Simulation summary

RaSb₂O₆ (P-31m)
functional: DFT (PBEsol)
remark: without LO-TO splitting
top zone-centre optical mode: 632 cm^-1

Ag-Cu compound AgCu₆ (R-3)
functional: PET-MAD-S 1.6 (machine-learned potential)
remark: without LO-TO splitting
top zone-centre optical mode: 218 cm^-1

HfCo2P2 (P-3m1)
functional: DFT (PBEsol)
remark: without LO-TO splitting
top zone-centre optical mode: 420 cm^-1

InGaSSe (Pmn2₁)
functional: DFT-LDA
remark: without LO-TO splitting
top zone-centre optical mode: 349 cm^-1

iron aluminum boride (Fe₃Al₂B₂) (Cmmm)
functional: r2SCAN meta-GGA
remark: without LO-TO splitting
top zone-centre optical mode: 893 cm^-1

In₂Ga₂AsSb₃ (P3m1)
functional: DFT (PBEsol)
remark: without LO-TO splitting
top zone-centre optical mode: 214 cm^-1

Zn₅SSe₃Te (R3m)
functional: Stillinger-Weber (force field)
remark: without LO-TO splitting
top zone-centre optical mode: 425 cm^-1

Ba-Ca-Mg-In compound BaCa₂Mg₂In₂ (R-3m)
functional: MACE-MPA-0 (machine-learned potential)
remark: without LO-TO splitting
top zone-centre optical mode: 209 cm^-1